{"compound": "A-type La2O3", "system": "point defect Co(La), charge -1, spin 3/2, about C3v symmetry, nucleus: Co with 4 O at 2.00 to 2.08 Å, part of the defect and with the most spin", "method": "HSE06 hybrid DFT", "remark": "transition-metal guests' couplings missed their lab check; the orbital term is left out, and may be large", "isotropic HFC a_iso for cobalt-59 [MHz]": -117, "⁵⁹Co dipolar hyperfine term A_dip (A∥ = A_iso + 2A_dip) [MHz]": -44.3}
{"compound": "rutile O2Ti", "system": "point defect Co(Ti), charge 0, spin 1/2, about C1 symmetry, nucleus: Co with 6 O at 1.85 to 1.91 Å, part of the defect and with the most spin", "method": "HSE06 hybrid DFT", "remark": "transition-metal guests' couplings missed their lab check; a lower, rearranged state exists; the orbital term is left out, and may be large", "isotropic HFC a_iso for cobalt-59 [MHz]": -113, "⁵⁹Co dipolar hyperfine term A_dip (A∥ = A_iso + 2A_dip) [MHz]": -126}